AuGeBi (P3m1)
functional: DFT-PBEsol
volume: 23.3 Å³ per atom

ordered BBr0.5I2.5 (Pm)
functional: r2SCAN+D3(BJ)
volume: 38.1 Å³ per atom

V2PtS2Se4 (P3m1)
functional: rVV10
volume: 20.6 Å³ per atom

InSbS3 (Cmc2_1)
functional: r2SCAN+D3(BJ)
volume: 23.7 Å³ per atom

In2BSb3 (P3m1)
functional: DFT-r2SCAN
volume: 29.4 Å³ per atom

CsZnTlF4 (I4mm)
functional: PET-MAD-S 1.6 (machine-learned potential)
volume: 18.2 Å³ per atom

AuAg3 (P-6m2)
functional: DFT-HSE06
volume: 17.7 Å³ per atom

indium suboxide (In2O) (P6_3mc)
functional: DFT-r2SCAN
volume: 20.1 Å³ per atom

ScGeSb (P4/nmm)
functional: DFT-HSE06
volume: 21.2 Å³ per atom

ordered W0.25Mo0.75Se2 (P-6m2), ε_[11-20] = -0.75%, uniaxial
functional: PET-OMAD-S+D3(BJ) (machine-learned potential)
volume: 18.6 Å³ per atom

ZrTa3Ga2 (Fmm2)
functional: DFT-r2SCAN
volume: 17.5 Å³ per atom

Mg2Pb3S3Se2 (R-3m), -2% biaxial strain parallel to (10-10)
functional: DFT-r2SCAN
volume: 23.6 Å³ per atom

ordered Cs2Se0.5S2.5 (Cm)
functional: PET-MAD-S 1.6 (machine-learned potential)
volume: 35.3 Å³ per atom

Sr2Zn (I4/mmm)
functional: r2SCAN+SOC
volume: 37.3 Å³ per atom

Mg3BeAs2O (P4/mmm)
functional: DFT-r2SCAN
volume: 18.6 Å³ per atom

ordered HgS0.75Te0.25 (Amm2)
functional: DFT-PBEsol
volume: 27.5 Å³ per atom

IrNi2ZnB (P4/mmm)
functional: PET-OMat-S (machine-learned potential)
volume: 12.0 Å³ per atom

WMoSi2 (P4mm)
functional: LAK
volume: 14.3 Å³ per atom

aluminum monoxide (AlO) (Immm)
functional: PET-OMat-S+D3(BJ) (machine-learned potential)
volume: 12.6 Å³ per atom

Mg2Hg2S2SeTe (Cm)
functional: HISS
volume: 27.1 Å³ per atom

ordered Zn0.5Cd0.5S (Pmc2_1)
functional: DFT-PBEsol
volume: 21.8 Å³ per atom

Ta4VC2N3 (P3m1)
functional: DFT-PBEsol
volume: 10.5 Å³ per atom

MgYAu2Cd2 (P-3m1), +1.5% biaxial strain parallel to (0001)
functional: DFT-r2SCAN
volume: 21.5 Å³ per atom

Ti4V2CN5 (P3m1)
functional: DFT-PBEsol
volume: 9.1 Å³ per atom